DFT results

monoclinic tin vanadium chloride SnV2Cl6 in C2/m by r2SCAN+U+rVV10 → hole effective mass along b 3.3 m_e, effective hole mass 6° away from the [101] direction 8.0 m_e, effective hole mass 19° away from the [10−1] direction 12 m_e
monazite LaCrO4 by r2SCAN+U → valence-band hole effective mass at an angle of 4° to a 5.6 m_e, hole effective mass along b 15 m_e, hole effective mass at 4° from the c* axis 16 m_e
C10H9N in P21/c by r2SCAN+rVV10 → hole effective mass along b 3.5 m_e, hole effective mass at 4° from the c* axis 7.3 m_e, valence-band hole effective mass at an angle of 4° to a 30 m_e
trigonal potassium gold telluride KAu3Te2 in P-3m1 by r2SCAN+rVV10 → hole effective mass in the ab plane 0.34 m_e, m_h* (∥ c) 0.75 m_e
tetragonal K2LiOCl in P4/mmm by r²SCAN → hole effective mass in the ab plane 1.8 m_e, m_h* (∥ c) 3.7 m_e
Ga2TeS2 in Cc by r2SCAN+rVV10 → hole effective mass at 15° from the c* axis 0.73 m_e, valence-band hole effective mass at an angle of 15° to a 1.8 m_e, hole effective mass along b 2.4 m_e
tetragonal Fr2NbBr5Cl in I4mm by r2SCAN+rVV10 → hole effective mass in the ab plane 16 m_e, m_h* (∥ c) 13 m_e
Cs3NaBe2Cl8 in P-3m1 by r2SCAN+rVV10 → hole effective mass in the ab plane 16 m_e, m_h* (∥ c) 4.3 m_e
monoclinic bismuth aluminum selenide BiAlSe in P21/m by r2SCAN+rVV10 → hole effective mass along b 0.074 m_e, effective hole mass 11° away from the [10−1] direction 2.3 m_e, effective hole mass 22° away from the [101] direction 6.2 m_e
monoclinic indium neptunium bromide InNpBr4 in C2/c by r2SCAN+rVV10 → m_h* (∥ c) 3.1 m_e, effective hole mass m_h along the reciprocal axis a* 20 m_e, hole effective mass along b 22 m_e
monoclinic actinium bismuth hydride Ac2BiH3 in C2/m by r²SCAN → valence-band hole effective mass at an angle of 8° to a 0.57 m_e, hole effective mass along b 0.82 m_e, hole effective mass at 8° from the c* axis 0.98 m_e
orthorhombic Li8Sb2Po in Immm by r²SCAN → m_h* (∥ a) 0.22 m_e, hole effective mass along b 0.63 m_e, m_h* (∥ c) 9.8 m_e